First-principles data

With r2SCAN, we obtain for Sc₂ZrN(011) in Immm (terminated by half a layer of Zr over Sc) a Δz of surface Zr (positive away from the slab center) of -0.25 Å. With DD-RSH-CAM, we obtain for Nbᵢ in Bi₇Nb₃O₁₈ in P1 a (5+/+) level relative to the valence band maximum of 3.33 eV and a (5+/+) level's depth below the conduction band minimum of 0.51 eV.